DFT results

At the harmonic transition-state theory on RPBE//rev-vdW-DF2 level, the reaction Al(hfac)* → Al* + hfac* on Ir(111) (hfac: hexafluoroacetylacetonate) shows a log10(kf/s⁻¹) at 200 °C of -6.3, a log10(kf/s⁻¹) at 300 °C of -3.0, a log10(kf/s⁻¹) at 400 °C of -0.7 and a log10 of the reverse reaction rate per site in s⁻¹ at unit coverages and 300 °C of 10.9. According to HSE06 on r2SCAN geometries, a Zn atom (bonded to 4 O; to 5 O without the defect; 2.73 Å from the defect) at an O vacancy (charge 0; the missing O was bonded to 1 In, 1 Ga and 1 Zn; nearest metals In at 1.4 Å, Zn at 1.9 Å, Zn at 2.7 Å, Ga at 3.1 Å and In at 3.4 Å) in amorphous In-Ga-Zn oxide (In:Ga:Zn = 4:2:3) (remark: such values missed their lab check; a learned potential made the glass) has a ⁶⁷Zn quadrupolar coupling constant C_Q of 40.2 MHz. At the r2SCAN+rVV10 level, PH₃/m-ZrO₂(1̄11) (clean surface) (molecular adsorption, coverage 0.75 nm⁻²) shows a shortest P-Zr bond length between adsorbate and surface of 2.88 angstrom and a largest P-H bond length change upon adsorption of -0.010 angstrom. At the ωB97M-V/SMD//B3LYP-D4 with no outer waters level, aqueous [TiF2(H2O)4]²⁺ (octahedral, singlet) shows a HOMO energy level (E_HOMO) of -13.414 eV, a LUMO eigenvalue (state may have diffuse character) of -1.724 eV, a ΔE_solv (continuum model) of -1033.2 kJ/mol and a dipole moment relative to the centre of mass of 14.34 D. At the r2SCAN level, Ce-substituted Pca2₁ HfO₂, 6.25% of cation sites ((111) film with εxx = εyy = +2% in the film plane, one quasirandom Hf₃₀Ce₂O₆₄ supercell, monodomain, index 1 for the long axis, index 3 for the polarization direction relative to fluorite) (remark: not checked against measurements) shows a C44 of 86 GPa, a C55 of 61 GPa and a C66 of 108 GPa. According to harmonic transition-state theory on optB88-vdW//rev-vdW-DF2, H–O bond breaking in OH* to yield H* and O* on Si-terminated PtSi(011) (crystal axes b < a < c) (remark: the same calculation in rev-vdW-DF2 missed its lab check on barriers; the surface itself rearranges) has a log10 of the reverse reaction rate per site in s⁻¹ at unit coverages and 300 °C of 2.8. According to PBE0-D3(BJ)//ωB97X-D3(BJ), the gas-phase ion-pair dissociation e⁻ + HfClBr₃ → HfClBr₂⁺ + Br⁻ + e⁻ (remark: not checked against measurements) has a thermochemical reaction threshold ΔE(0 K) of 8.86 eV. At the HSE06 on r2SCAN geometries level, an O atom (bonded to 1 In and 2 Ga at 1.86 to 2.17 Å) in low-density amorphous structure of InGaZnO₄ at 5.24 grams per cubic centimetre (melt-quench model no. 3, without defects) (remark: such values missed their lab check; a learned potential made the glass) shows a C_Q(¹⁷O) of 3.06 MHz. At the r2SCAN+rVV10 level, polar orthorhombic (Pca21) Hf0.5Zr0.5O2 with Gd on 18.8% of the cation sites and compensating vacancies on 4.69% of the O sites (stress-free, one quasi-random Hf13Zr13Gd6O61 cell) (remark: the polar phase is strongly distorted; a more distorted form of the stress-free polar phase is lower) shows an average Z*_Born(Gd) of 4.01 e, an average Z*_Born(Hf) of 5.15 e, an average Z*_Born(Zr) of 5.24 e and an average Z*_Born(O) of -2.61 e. According to ωB97M-V/SMD//B3LYP-D4 with no outer waters, aqueous [SbF(OH)2(H2O)] (seesaw, singlet) has a net atomic charge of antimony from intrinsic atomic orbitals of 1.68 e, a F ligand charge (IAO) of -0.69 e, an IAO charge per coordinated OH group (avg.) of -0.54 e, a total IAO partial charge of the H₂O ligand of 0.10 e and a most positive H atomic charge (IAO) of 0.426 e. At the ωB97M-V//PBE0-D3(BJ) level, the gas-phase reaction InBr3 + NH3 → InBr2(NH2) + HBr (remark: not checked against measurements) shows a 298 K reaction enthalpy of 108.1 kJ/mol, a reaction Gibbs energy, ΔrG, at T = 298 K and p = 1 bar of 103 kJ/mol, a reaction Gibbs energy, ΔrG, at T = 500 K and p = 1 bar of 99 kJ/mol and a reaction Gibbs energy, ΔrG, at T = 700 K and p = 1 bar of 94 kJ/mol. At the ωB97X-D3(BJ) level, the exchange reaction TaCl₅(g) + SiH(CH₃)₃(g) → TaHCl₄(g) + SiCl(CH₃)₃(g) shows an activation entropy at 298 K and 1 bar relative to the separated reactants on the singlet surface of -170.5 J/(mol K) and a zero-point energy correction to the activation enthalpy from separated reactants (singlet pathway) of 4.0 kJ/mol. According to r2SCAN+rVV10 on rescaled r2SCAN geometries, interstitial H in dititanium nitride (P4₂/mnm, no. 136) (lowest-energy site, H coordinated by 4 Ti, relative to gas-phase H₂) (remark: not checked against measurements) has a solution energy without ZPE correction of -0.52 eV and a solution energy including r2SCAN zero-point energy of -0.46 eV. At the r2SCAN+rVV10 level, a regular Sn-Al bond with added H near the interface of amorphous Al2O3 on SnO(001) (0.7 Å deep in SnO, measured from interface 1) (remark: one site in one model; the passivant doesn't stay bonded at the defect; the defect moves or rebonds away from this site; this method missed its lab check) shows a d(O-H), q = +1 of 0.983 angstrom, a harmonic O-H stretching-mode wavenumber (q = +1) of 3393 cm⁻¹, an anharmonically corrected O-H stretching frequency, q = +1 of 3108 cm⁻¹, a harmonic O-D bond-stretching wavenumber, charge state q = +1 of 2470 cm⁻¹ and an anharmonically corrected O-D stretch wavenumber for charge state +1 of 2320 cm⁻¹. According to harmonic transition-state theory on r2SCAN+rVV10//rev-vdW-DF2, CH₃C(CH₃)OH* → CH₃C(CH₃)O* + H* on Mo(110) (remark: the same calculation in rev-vdW-DF2 missed its lab check on barriers) has a log10(kf/s⁻¹) at 200 °C of 8.7, a log10(kf/s⁻¹) at 300 °C of 9.4, a log10(kf/s⁻¹) at 400 °C of 10.0 and a log10 of the reverse reaction rate per site in s⁻¹ at unit coverages and 300 °C of -4.5. According to r2SCAN-D4//ωB97X-D3(BJ), gaseous IrCl4⁻ (triplet, anion of: iridium tetrachloride) (remark: the singlet is spin-contaminated, so the true gap is probably about twice this) has an electronic energy difference (singlet minus triplet) of 0.23 eV. According to r2SCAN + T-matrix and Boltzmann transport, an O substitutional in germanium (charge state 0, optimized geometry with off-center O, 1E20 defects/cc) (remark: this method missed its lab check; rough, as an atom is too loosely held to be harmonic; sensitive to a small gap between the defect's levels) has an average inverse phonon lifetime due to defects at 0.5 THz of 0.28 ns⁻¹, an average inverse phonon lifetime due to defects at 1 THz of 7.2 ns⁻¹, an average inverse phonon lifetime due to defects at 1.5 THz of 130 ns⁻¹, an average inverse phonon lifetime due to defects at 2 THz of 100 ns⁻¹, an average inverse phonon lifetime due to defects at 3 THz of 100 ns⁻¹ and an average inverse phonon lifetime due to defects at 4 THz of 98 ns⁻¹. At the transition-state theory on ωB97M(2)//PBE0-D3(BJ) level, the gas-phase reaction Ca(OiPr)2 → Ca(OH)(OiPr) + propene (remark: not checked against measurements) shows a log10 of the high-pressure-limit rate constant in s⁻¹ at 200 °C of -16.6, a log10 of the high-pressure-limit rate constant in s⁻¹ at 300 °C of -11.4 and a log10 of the high-pressure-limit rate constant in s⁻¹ at 400 °C of -7.7. At the transition-state theory on r2SCAN-D4//PBE0-D3(BJ) with Lindemann falloff level, the gas-phase reaction SiCl2(CH3)2 → SiCl(CH2)(CH3) + HCl (remark: the same calculation in ωB97M-V missed its lab check on main-group rates; the saddle lies below the separated products) shows a log10 of the pressure-dependent rate constant in s⁻¹ at 300 °C and 100 Pa of N₂ of -14.1. At the r2SCAN on HSE06 geometries level, a N atom occupying an O lattice site in hafnon (hafnium silicate) (charge +3, spin 1, about C1 symmetry, nucleus: O with 1 Si at 1.63 Å and 2 Hf at 2.14 to 2.26 Å, 2.5 Å from the atom with the most spin) (remark: this charge is never the stable one; a lower, rearranged state exists) shows a ¹⁷O nuclear quadrupole coupling e²Qq/h of -2.46 MHz and a net spin within the atom's Voronoi cell of 0.060 electrons. At the r2SCAN+rVV10//rev-vdW-DF2 level, the scandium monosilicide (110) surface (Cmcm, no. 63) (outer planes as cut: Sc/Si/Si/Sc at depths of 0.0/1.0/1.6/2.7 Å, axes: 4.0 × 9.9 × 3.7 Å) (remark: not checked against measurements) shows a workfunction of 2.51 eV. According to LAK on r2SCAN geometries, an O atom (of a hydroxyl; neighbours Ga at 1.89 Å (which has 4 O), Ga at 1.99 Å (5 O); H at 0.985 Å; 0.98 Å from the defect) at interstitial H (charge +1; as a hydroxyl; nearest metals Ga at 2.4 Å, Ga at 2.5 Å, Ga at 2.8 Å, Ga at 3.3 Å and Ga at 3.3 Å) in amorphous Ga2O3 (remark: such values missed their lab check; a learned potential made the glass; includes a lasting rearrangement of the glass; the sign means little, as η is near 1) has a C_Q(¹⁷O) of -5.96 MHz and an electric field gradient asymmetry parameter of 0.98. At the r2SCAN+rVV10 level, the reaction N(surface) + 3 HF(g) → 3 F(surface) + NH3(g) on β-Si₃N₄(0001) precovered with 6.0 F/nm² and 6.0 NH/nm², with 1.3 N/nm² each then replaced by 3 F (cell area 1.50 nm²) (remark: not checked against measurements; a rebuilt layer, which a real surface needn't reach) shows a mean ΔE_rxn from zero up to this coverage of -2.43 eV and a coverage-averaged reaction energy, 0.7 nm⁻² → this coverage of -2.21 eV. According to r2SCAN+rVV10, Fe/1H-MoSe₂ monolayer with one upper-face Se monovacancy (one Fe atom, no substrate) (adsorption from the upper side, relaxed) (remark: this method missed its lab check) has a z − z_mid, with z_mid the mid-plane of the sheet of 1.72 angstrom.